Computed values

Q: What does DFT-r2SCAN give for MnP-type IrSi in Pnma?
A: The total magnetic moment per atom is 0.00 μB/atom.

Task: estimate the DFT-r2SCAN result for a (1 0 1)-oriented surface of TiMoGeSi₃ in P4mm.
Answer: surface formation energy 1.89 J m-2

Q: What does Boltzmann equation in r2SCAN give for MgRhIrS4 in Imma (temperature: 300)?
A: The mean phonon thermal conductivity at 300 K calculated with the r2SCAN functional is 23.8 W/(m K), the κ_lat along the lowest-conductivity axis (T = 300 K, BTE, r²SCAN) is 21.99 W/(m K), the κL,max/κL,min at 300 K (r2SCAN, BTE) is 1.22, the mean fractional phonon linewidth at T = 300 K from r²SCAN Boltzmann transport calculations is 0.40 % and the fraction of the phonon thermal conductivity carried by interband tunneling at 300 K (r2SCAN BTE) is 0.49 %.

Q: What does DFT-HSE06 give for HgGaAlGeAs4 in P222?
A: The computed direct band gap is 0.17 eV.

Task: estimate the DFT-r2SCAN result for CaNi2Cu2Si in Cmmm.
Answer: r2SCAN electron-phonon resistivity at 300 K in the lowest-resistivity direction 10.67 μΩ-cm, resistivity anisotropy ρ_max/ρ_min (r2SCAN) 2.18, electrical resistivity due to phonon scattering at 77 K, calculated with Ziman's formula and the r2SCAN functional 2.28 μΩ-cm, r2SCAN relative temperature coefficient of the electron-phonon resistivity, d(ln ρ)/dT, at 300 K 0.368 % per K, electron transport lifetime τtr at 300 K (Drude model, r2SCAN) 11.9 fs and r2SCAN plasma frequency 5.24 eV

Q: What does perturbation theory (r2SCAN) give for Cu2SiTe3 in Cc (temperature: 600, bands: hse06, carriers: electrons, doping: 19)?
A: The ε∞ used in AMSET is 14.6.

Task: estimate the r2SCAN0 result for Rb₃ReO₅ in P4̄2₁m.
Answer: total magnetic moment per atom 0.00 μB/atom

Task: estimate the DFT-HSE06 result for Li₃AgPb₂Te₄ in P3̄m1.
Answer: computed direct band gap 1.73 eV

Task: estimate the DFT-r2SCAN result for Ge₄SiO₄Te₂Se₄ in I4̄.
Answer: shear modulus 10 GPa and Young's modulus (Y) 24 GPa

Q: What does DFT-r2SCAN give for NaScIrH₆ in F4̄3m?
A: The average volume per atom is 8.9 Å³/atom.

Q: What does DFT-r2SCAN give for RbLiSi₂Te₃ in R3c?
A: The average volume per atom is 33.8 Å³/atom.

Task: estimate the the Boltzmann equation for a metal (r2SCAN, scaled by Ziman's formula, with PBEsol's spin-orbit correction) result for Y₄Bi₃Te₃ in P4mm (spin-orbit: if heavy).
Answer: ρph(77 K) from Ziman's formula (r2SCAN, with any SOC correction) 5.31 μΩ-cm